crystal & space group & case & theory & remark & result \\
\hline
SrAgCu & - & (11-20) film, about 11 Å thick, with Au for the outermost Ag & r2SCAN & - & vacuum work function 3.11 eV \\
Heusler MnCo2Si & - & point defect As_Mn, 1 in 8 & HSE06 & - & D(E) averaged from about 0.4 eV below to about 0.4 eV above E_F 0.239 states/eV per atom; near-E_F spin polarization 26.68 %; total spin moment m_s of the cell 38.61 μ_B; maximum spin magnetic moment on a single atom 3.547 μ_B \\
Nb2Co3Sn & - & (10-10) film, about 9 Å thick (on the ordered crystal's own axes), with Pt for the outermost Co & HSE06 & - & calculated E_gap 0.00 eV \\
(100) Au6Ag2Zn3 surface & C2/m, No. 12 & 4.6 Å film & r2SCAN & - & avg. NN distance r_NN 2.655 Å; vertical distance between the film's topmost and bottommost nuclei 3.527 Å; smallest interatomic separation 2.537 Å \\
Hf3Cu2Zn3 & P-62m & Ag substituting for Cu, 1 in 6 & PBEsol & - & D(E) averaged from about 0.4 eV below to about 0.4 eV above E_F 0.748 states/eV per atom \\
(110) CaSn2S3 surface & I4/mmm, No. 139 & 11.4 Å film & optB88-vdW & - & specific surface energy 0.39 J/m2 \\
Au3SnBi3 & R-3 & (0001) surface, 11.3 Å film & HSE06 & doubtful & D(E) averaged from about 0.2 eV below to about 0.2 eV above E_F 0.413 states/eV per atom \\
ErAu4 & I4/m, No. 87 & - & HSE06 & - & D(E) averaged from about 0.2 eV below to about 0.2 eV above E_F 1.109 states/eV per atom; near-E_F spin polarization -76.33 %; maximum spin magnetic moment on a single atom 2.543 μ_B \\
TaNi6Zn & P4/mmm, No. 123 & neutral point defect v_Ta, 32-atom cell, from the pure elements & PBEsol & - & defect formation enthalpy ΔH_f 4.38 eV \\
Mo6AgSe8 & R-3, No. 148 & - & r²SCAN-L & - & D(E) averaged from about 0.4 eV below to about 0.4 eV above E_F 0.571 states/eV per atom \\
Lu2FeS4 & Fd-3m, No. 227 & - & TM & - & D(E) averaged from about 0.4 eV below to about 0.4 eV above E_F 0.391 states/eV per atom; near-E_F spin polarization -98.33 %; maximum spin magnetic moment on a single atom 3.312 μ_B \\
Nb4TeS7 & P3m1 & - & LDA & doubtful: it includes the strain energy of another functional's geometry & ΔE_mix vs. P-3m1 NbTe2 and P-3m1 NbS2 5.230 meV atom⁻¹ \\
ordered Pb2CdTe0.5S0.5Se2 & C2, No. 5 & - & WC & doubtful: the gap is so narrow that the bands may be inverted & conduction-band effective mass 0.17 m_0 \\
Ta5TiC5Si & Cm, No. 8 & point defect O_C (site 4 of 5), 10% O & HSE06 & - & D(E) averaged from about 0.4 eV below to about 0.4 eV above E_F 0.270 states/eV per atom \\
CsSnF3 & Pnma & (010) surface, 4.5 Å film & HSE06 & - & IP 6.11 eV \\
Ba4Ca8Al3Pb & Cm, No. 8 & - & HSE06 & - & D(E) averaged from about 0.4 eV below to about 0.4 eV above E_F 0.655 states/eV per atom \\